Q: What does HSE give for the vacancy–hydrogen complex (Va<sub>Si</sub>–H<sub>i</sub>) in beta-silicon nitride (total magnetic moment 0 μB for q = -1 and 1 μB for q = -2, metastable configuration at q = -1) (remark: a lower electronic state was found; one charge is never the lowest (negative U))?
A: The (−/2−) double acceptor level above the valence band is 0.65 eV and the (−/2−) double acceptor level below the conduction band is 5.12 eV.

Task: estimate the r²SCAN molecular dynamics result for one impact of a neutral 15 eV Ar atom on substrate-free graphene (normally incident on a substrate at 0 K, aimed 0.1 Å off the center of the widest hollow among the outermost atoms, along a line 1.32 and 1.36 Å from two top-layer carbon atoms, depths from the outermost substrate atom, negative on the vacuum side) (remark: one trajectory, not a mean).
Answer: net potential-energy increase ΔE<sub>p</sub> after 1.3 fs -0.02 eV, net potential-energy increase ΔE<sub>p</sub> after 9 fs 0.41 eV, net potential-energy increase ΔE<sub>p</sub> after 16.9 fs 3.35 eV, net potential-energy increase ΔE<sub>p</sub> after 27.4 fs 9.72 eV, net potential-energy increase ΔE<sub>p</sub> after 32.5 fs 8.98 eV and net potential-energy increase ΔE<sub>p</sub> after 63.7 fs 6.88 eV

Task: estimate the r²SCAN result for the recoil ejection of H from the surface of H-passivated Si(110) (one H per top-layer Si) (50° off-normal (outward) kick at a random open azimuth on the outermost H atom, surface bond count 1 (H-Si), 1.25 nm² surface cell at 0 K) (remark: on a coarse k-mesh that may miss the band edges).
Answer: calculated VBM–CBM gap of the slab before the recoil kick 2.10 eV

Q: What does r²SCAN give for C on O's site next to Sn on Hf's site in monoclinic HfO2 (P21/c) (on the O site with 3 Hf neighbours at a mean 2.08 Å, net spin 1 μB at charge +3 and 0 μB at charge +2) (remark: it has rearranged away from the named sites; one charge is never the lowest (negative U); the host also self-traps holes; such energies were too low in their lab check)?
A: The vertical emission energy for recombination of a valence band hole with the defect in charge state +2 is 0.37 eV and the E<sub>abs</sub> for hole photoemission to the valence band from q = +3 (vertical) is 2.78 eV.

Q: What does r²SCAN give for a Ga atom (bonded to 5 O; to 4 O without the defect; 3.01 Å from the defect) at an O vacancy holding two H (charge 0; as two H on metals; the missing O was bonded to 3 Ga; nearest metals Ga at 1.9 Å, Ga at 2.3 Å, Ga at 2.7 Å, Ga at 3.0 Å and Ga at 3.3 Å) in a-In-Ga-O (cation ratio In:Ga = 1:2) (remark: such values missed their lab check; a learned potential made the glass; includes a lasting rearrangement of the glass)?
A: The ⁷¹Ga quadrupole coupling constant (C_Q) is 31.1 MHz and the quadrupolar asymmetry is 0.38.

Q: What does harmonic transition-state theory on optB88-vdW//rev-vdW-DF2 give for the reaction Ru(C2H5)Cp(CO)2* → Ru(C2H5)(CO)2* + (Cp)* on Ru(10-15) precovered with 8.9 O per nm² (1.69 nm² surface supercell) (remark: the same calculation in rev-vdW-DF2 missed its lab check on clean surfaces' barriers; the layer has a lower arrangement that the search missed; the layer rearranges into a higher form than its reference, and a lower one may exist; the search may have missed a lower arrangement of the layer; DFT didn't follow the whole path; may be too fast, as any rise to the separated fragments isn't counted)?
A: The decadic logarithm of the reactive sticking coefficient at 300 °C in the absence of blocking by the layer is -4.0.

Task: estimate the r²SCAN on HSE06 geometries result for La on Hf's site next to Ti on Hf's site in HfZrO4 (Pc) (polar orthorhombic phase, Hf and Zr in alternate (001) planes, charge 0, spin 1/2, about C1 symmetry, nucleus: O with 1 Ti at 1.86 Å, 1 Zr at 2.24 Å and 1 La at 2.60 Å, 2.23 Å from the atom with the most spin) (remark: a lower, rearranged state exists).
Answer: ¹⁷O quadrupole coupling constant -4.96 MHz and Voronoi spin population of the atom 0.352 electrons

Task: estimate the r²SCAN+rVV10 result for the reaction Si-O + H2 → Si-H + H-O of one molecule with one Si-O bond in a-Zn<sub>2</sub>SiO<sub>4</sub> (one low-TS site: 1.6 Å Si–O bond, target Si with 4 O nearest neighbours, departing O with 1 Si and 1 Zn nearest neighbours at an angle of 109° to the bond, at the saddle point) (remark: a learned potential made the glass; reducing the cations instead may be far more favourable; the highest of 2 saddles; a higher saddle may lie on the way).
Answer: q<sub>Bader</sub>(attacked Si) 3.12 e, Bader charge on the leaving O atom -1.44 e, q<sub>Bader</sub>(attacking H of the molecule) -0.57 e and AIM charge on the hydrogen atom being transferred 0.66 e

Q: What does ωB97X-D3(BJ) give for gaseous CrO2(OH)(OtBu) (name: (tert-butoxo)(hydroxo)dioxochromium)?
A: The Hirshfeld charge on Cr is 0.79 e, the Hirshfeld charge on each terminal O atom bonded to the central Cr is -0.30 e, the Hirshfeld (stockholder) charge of coordinated OH is -0.15 e and the Hirshfeld charge on the tert-butoxide ligand is -0.05 e.

Q: What does LAK with a full core hole on r²SCAN geometries give for an O atom (of a hydroxyl; neighbours Zn at 2.08 Å (which has 4 O), Zn at 2.08 Å (4 O), In at 2.17 Å (6 O); H at 0.987 Å; 0.99 Å from the defect) at interstitial H (charge +1; as a hydroxyl; nearest metals Zn at 2.5 Å, Zn at 2.5 Å, In at 2.6 Å, In at 2.7 Å and In at 2.8 Å) in amorphous In-Ga-Zn-O (In:Ga:Zn = 1:3:2) (broadening of 1 eV, energy axis shifted so the ZnO peak matches experiment) (remark: such values missed their lab check; a learned potential made the glass)?
A: The oxygen K-edge photoabsorption onset (defined by σ reaching 0.25 Mb) is 533.87 eV, the intensity-weighted mean energy of the O K-edge absorption (528–548 eV) is 539.16 eV and the X-ray energy at which the O K-edge absorption has its only peak is 536.7 eV.

Task: estimate the PBEsol on HSE06 geometries result for In on P's site in zinc-blende InP (F-43m) (charge +3, spin 1/2, about Cs symmetry, nucleus: In with 4 P at 2.54 to 2.61 Å, 5.8 Å from the atom with the most spin, mean of 2 alike) (remark: this charge is never the stable one).
Answer: Voronoi spin population of the atom 0.018 electrons

Q: What does r²SCAN give for a Zn atom (bonded to 4 O at 1.85 to 2.03 Å) in a-In-Zn-O (cation ratio In:Zn = 1:1) (sample 7, generated by quenching, no defect introduced) (remark: such values missed their lab check; a learned potential made the glass)?
A: The ⁶⁷Zn quadrupole coupling constant (C_Q) is -25.0 MHz and the quadrupolar asymmetry is 0.49.

Q: What does HSE06 + transition-state theory with a kT/h prefactor give for a Si dangling bond (backed by two Si and one Ge, a centre of the Pb family) near the interface of SiO2 on Si0.5Ge0.5(001) strained to Si (0.9 Å into the Si0.5Ge0.5 from interface 1, total charge 0, reaction: Si-F + H2O → Si-OH + HF) (remark: one path at one site in one model; the reactants have a lower arrangement; not checked against measurements)?
A: The log10 of the ZPE-corrected forward rate constant in s⁻¹ at 125 °C is 3.3 and the log10 of the ZPE-corrected forward rate constant in s⁻¹ at 400 °C is 7.5.

Q: What does PBE0-D3(BJ)//ωB97X-D3(BJ) give for the gas-phase oxidative addition Ir(EtCp)(CO) + SiH4 → IrH(EtCp)(SiH3)(CO) (remark: the same calculation in ωB97M-V missed its lab check on transition metals' reaction enthalpies; strong spin-orbit coupling is left out)?
A: The enthalpy change from reactants to products at 298 K is -296.8 kJ/mol.

Q: What does r²SCAN on HSE06 geometries give for aluminum-site iridium in corundum (alumina) (charge +2, spin 1, about C1 symmetry, nucleus: Ir with 6 O at 1.87 to 1.98 Å, part of the defect and with the most spin) (remark: transition-metal guests' couplings missed their lab check; the orbital term is left out, and may be large; the isotropic part lacks core polarization; in a test radical the isotropic part was over 25% off the all-electron value)?
A: The anisotropic ¹⁹³Ir hyperfine constant b (A∥ = a + 2b) is 9.39 MHz.

Task: estimate the rev-vdW-DF2 result for a single Ni atom adsorbed on a free-standing 2H-WSe<sub>2</sub> monolayer at +4% biaxial strain.
Answer: most stable charge state for E<sub>F</sub> at midgap 0.00 e

Q: What does HSE06 on r²SCAN+rVV10 geometries give for Hf<sub>0.5</sub>Zr<sub>0.5</sub>O<sub>2</sub> in the polar orthorhombic Pca2_1 phase ((011) thin film, +2% epitaxial strain, one Hf<sub>16</sub>Zr<sub>16</sub>O<sub>64</sub> SQS supercell, lowest unconstrained path found for ferroelectric switching of 32 f.u.)?
A: The calculated bandgap energy (at the transition state) is 5.7 eV.

Task: estimate the rev-vdW-DF2 result for an ordered monolayer of the alcohol C10H5F17O (R-OH → RO* + ½ H2, R = 1H,1H,2H,2H-perfluorodecyl) on pristine (100) face of TiN (2-molecule cell, 3.2 molecules/nm²).
Answer: count of tail torsion angles in the gauche state 1 per cell, average number of bonds formed with the substrate 1.5 per molecule, average adsorbate–substrate bond length d(O–Ti) 1.88 Å and d(F_mol–Ti_surf) 2.59 Å

Task: estimate the HSE result for zinc at an interstitial site in hexagonal lanthanum oxide (using elemental reference phases for the atomic chemical potentials) (remark: a lower state may be missing; not checked against measurements).
Answer: E<sub>f</sub>(q = -4, E<sub>F</sub> = E<sub>VBM</sub>) 23.15 eV

Task: estimate the PBEsol on HSE06 geometries result for a C vacancy (charge +2; 1.3 Å into the 4H-SiC from the interface at the Si face (0001) of 4H-SiC; nearest its centre are O at 0.3 Å, Si at 1.9 Å and Si at 2.0 Å) in a stack of SiO<sub>2</sub> on polar 4H-SiC surfaces (remark: atoms' shifts narrowly missed their lab check; one small model of the interface; atoms move off their sites).
Answer: initial-state contribution to the defect-induced C 1s binding-energy shift ΔE<sub>B</sub>, averaged over 3 atoms at a distance of 3.0 Å from the defect center 1.05 eV, initial-state contribution to the defect-induced C 1s binding-energy shift ΔE<sub>B</sub> of an individual atom 3.1 Å from the defect center (algebraically 3rd highest of 3 distinct shifts at that distance) 0.94 eV, defect-caused initial-state shift of the C 1s binding energy averaged over the 3 atoms 3.1 Å from the defect's center that form the 2nd highest-valued of 3 sorts there 1.07 eV, initial-state contribution to the defect-induced C 1s binding-energy shift ΔE<sub>B</sub> of an individual atom 3.1 Å from the defect center (algebraically largest of 3 distinct shifts at that distance) 1.21 eV, initial-state contribution to the defect-induced O 1s binding-energy shift of an atom 3.2 Å from the defect's center 1.10 eV and initial-state contribution to the defect-induced C 1s binding-energy shift of an atom 3.2 Å from the defect's center 1.06 eV

Q: What does r²SCAN on r²SCAN+rVV10 geometries give for a C atom (in C6H16HfN2O; bonded to 3 H and N; one of 2 alike) of the adsorbed product of the step O-Hf(NEtMe)3* + O → O-HfO(NEtMe)2* + NEtMe (earlier: Hf(NEtMe)4 binds at O-H and loses NEtMe as HNEtMe) on (101) surface of α-cristobalite SiO<sub>2</sub> with a single-silanol density of 4.9 nm⁻² (0.61 nm⁻² coverage) (remark: the product may have lower forms)?
A: The atoms-in-molecules (AIM) charge on C in the ground state is 0.41 e, the final-state Bader charge of C, including the core-hole charge is -0.76 e, the number of electrons gained by the adsorbate on core-hole formation from Bader analysis, which overestimates the charge transfer is 0.09 and the spread of initial-state C 1s binding-energy shifts over like sites (maximum minus minimum) is 0.27 eV.

Task: estimate the HSE result for the zinc–vacancy complex (Zn<sub>Ga</sub>–Va<sub>P</sub>) in gallium phosphide (GaP) (charge +1, spin 1/2, about C3v symmetry, nucleus: Ga with 3 P at 2.32 Å, with the most spin, mean of 3 alike) (remark: this charge is never the stable one; the isotropic part lacks core polarization).
Answer: principal value of A(⁶⁹Ga) closest to zero 88.6 MHz, middle principal value of A(⁶⁹Ga) by magnitude 89.3 MHz and largest-magnitude principal value of the ⁶⁹Ga hyperfine tensor 197 MHz

Q: What does r²SCAN give for NbN (Fm-3m) (in tension along [221], other stresses relaxed) (remark: in r2SCAN the structure is unstable, or nearly so, even before it's strained)?
A: The transverse strain ε<sub>⊥</sub> orthogonal to [1-10] and the load under an applied tensile strain of 1% is -0.2 %, the transverse strain ε<sub>⊥</sub> orthogonal to [1-10] and the load under an applied tensile strain of 2.5% is -0.6 %, the transverse strain ε<sub>⊥</sub> orthogonal to [1-10] and the load under an applied tensile strain of 5% is -1.2 %, the transverse strain ε<sub>⊥</sub> orthogonal to [1-10] and the load under an applied tensile strain of 6.2% is -1.4 %, the transverse strain ε<sub>⊥</sub> orthogonal to [1-10] and the load under an applied tensile strain of 7.5% is -1.6 % and the transverse strain ε<sub>⊥</sub> orthogonal to [1-10] and the load under an applied tensile strain of 8.1% is -1.6 %.

Task: estimate the ωB97M-V/SMD//B3LYP-D4 result for the aqueous cleavage of the Ge-Si bond of GeH2(SiH3)-SiH3 (a cluster model of SiGe) by F⁻ (no further explicit waters, etchant at 1 mol/L, direct path with no adduct) (remark: this method missed its lab check; rough, as its top isn't a saddle; with so few waters the barrier may be far off; ωB97M-V's barriers for Ge and SiGe are far above those from measured etch rates).
Answer: Gibbs free energy barrier at 25 °C (largest rise from the reactants or any preceding minimum) 94.7 kJ/mol, log10 of the reaction rate per bond in 1/s from the Eyring equation at 25 °C with 1 M etchant -3.8 and Eyring log(k<sub>2</sub>/M⁻¹ s⁻¹) per bond at 25 °C and infinite dilution -3.8

Q: What does r²SCAN ΔSCF on r²SCAN+rVV10 geometries give for a C atom (in C8H19N2Ta; bonded to 2 H, N and C; C-N 1.46 Å, C-C 1.52 Å) of the adsorbed product of the step O-H* + O-Ta(NtBu)(NEt2)2* → (O)2Ta(NtBu)(NEt2)* + HNEt2 (earlier: Ta(NtBu)(NEt2)3 binds at O-H and loses NEt2 as HNEt2) on amorphous Ta<sub>2</sub>O<sub>5</sub> surface at a coverage of 4.7 OH per nm² (0.79 nm⁻² coverage) (remark: not checked against measurements; one small patch, and a learned potential made the glass; the surface is metastable, as it has a lower form; the product may have lower forms)?
A: The core-level C 1s binding-energy shift (relative to C bonded to 2 H, N and C in gaseous Ta(NtBu)(NEt2)3, a mean over 6 such atoms) is -0.81 eV, the initial-state part of the C 1s shift (relative to C bonded to 2 H, N and C in gaseous Ta(NtBu)(NEt2)3, a mean over 6 such atoms) is -0.10 eV and the final-state (screening) part of the C 1s shift (relative to C bonded to 2 H, N and C in gaseous Ta(NtBu)(NEt2)3, a mean over 6 such atoms) is -0.71 eV.

Task: estimate the HSE result for the nitrogen–nitrogen complex (N<sub>O</sub>–N<sub>O</sub>) in rutile germanium dioxide (P4<sub>2</sub>/mnm, no. 136) (charge +1, spin 1/2, about C1 symmetry, nucleus: O with 3 Ge at 1.85 to 1.93 Å, 2.43 Å from the atom with the most spin) (remark: this charge is never the stable one).
Answer: ¹⁷O Fermi contact term -9.51 MHz, uniaxial hyperfine constant b of the oxygen-17 nucleus (A∥ = a + 2b) -4.38 MHz, ¹⁷O quadrupole coupling constant 7.63 MHz, η<sub>EFG</sub> 0.10, Voronoi spin population of the atom 0.022 electrons and s contribution to the site's PAW-sphere spin magnetisation 0.001 electrons

Task: estimate the r²SCAN on r²SCAN+rVV10 geometries result for a freestanding (001)-oriented ZrO<sub>2</sub> thin film 6 cation layers thick, cut from the ferroelectric orthorhombic Pca2_1 phase (polar axis along c, 1×2 supercell (53 Å²) with 2 OH⁻ adsorbed on the positive surface and 2 H⁺ on the negative surface, 2 Y substituting for Zr and 1 oxygen vacancy, dopants in the outermost cation layer of the negative polar surface) (remark: not checked against measurements; includes a lasting rearrangement of the host).
Answer: E<sub>sol</sub> (from bixbyite Y<sub>2</sub>O<sub>3</sub>, releasing m-ZrO<sub>2</sub>) -0.280 eV per Y

Task: estimate the rev-vdW-DF2 result for Al(CH<sub>3</sub>)<sub>2</sub>_ad on the CoAl(110) facet terminated by both Al and Co in the presence of 14.3 preadsorbed aluminum atoms per nm² (0.91 nm² surface supercell) (remark: an adsorbed state may be short-lived).
Answer: adsorbate net charge from Bader charge analysis 0.12 e, change in work function due to adsorption 0.17 eV and top harmonic vibrational frequency of the adsorbed species 3005 cm^-1

Q: What does r²SCAN with a full core hole give for an O atom (neighbours In at 2.07 Å (which has 5 O), In at 2.12 Å (5 O), In at 2.16 Å (5 O)) in amorphous In-Zn oxide (In:Zn = 2:1) (defect-free, quenched sample 7, 1 eV broadening, energy scale calibrated to ZnO's measured peak) (remark: such values missed their lab check; a learned potential made the glass)?
A: The oxygen K-edge photoabsorption onset (defined by σ reaching 0.25 Mb) is 531.36 eV, the intensity-weighted mean energy of the O K-edge absorption (528–548 eV) is 538.02 eV, the O K-edge XANES peak energy (peak 1 of 4) is 533.1 eV, the O K-edge XAS peak position (peak 2 of 4) is 535.6 eV, the position of the 3rd of 4 oxygen K-edge X-ray absorption peaks is 537.3 eV and the energy of the 4th of 4 peaks in the oxygen K-edge X-ray absorption spectrum is 546.0 eV.

Task: estimate the HISS result for SiO<sub>2</sub>/Si(110) interface with a nearby oxygen vacancy (distance to interface 1 = 4.3 Å, in a-SiO<sub>2</sub>, Si coordination number 2) (remark: one site in one model; the same calculation in HSE06 missed its lab check).
Answer: defect effective U parameter centered on charge state +1 -2.10 eV

Task: estimate the LAK on r²SCAN geometries result for an O atom (bonded to 1 In and 2 Ga; 2.33 Å from the defect) at interstitial H (charge +1; as a hydroxyl; nearest metals Ga at 2.3 Å, In at 2.4 Å, Ga at 2.5 Å, In at 2.7 Å and Ga at 2.8 Å) in a-In-Ga-O (cation ratio In:Ga = 1:5) (remark: such values missed their lab check; a learned potential made the glass).
Answer: ¹⁷O QCC (C_Q) 5.38 MHz

Q: What does HSE06 (partly with r²SCAN force constants) + T-matrix and Boltzmann transport give for Mn on Zn's site in ZnInGaO4 (R3m) (ordered model, charge +1, 4 unpaired electrons, no free-carrier scattering, 1e20 defects/cm³) (remark: the same calculation in r2SCAN missed its lab check on dopants that give free carriers; leaves out scattering by the defect's spin or reorientation; the real, disordered material conducts heat much less well)?
A: The average mass-only phonon-defect scattering rate at 0.5 THz is 0.00013 ns⁻¹, the average mass-only phonon-defect scattering rate at 1 THz is 0.0022 ns⁻¹, the average mass-only phonon-defect scattering rate at 1.5 THz is 0.013 ns⁻¹, the average mass-only phonon-defect scattering rate at 2 THz is 0.047 ns⁻¹, the average mass-only phonon-defect scattering rate at 3 THz is 0.55 ns⁻¹ and the average mass-only phonon-defect scattering rate at 4 THz is 2.6 ns⁻¹.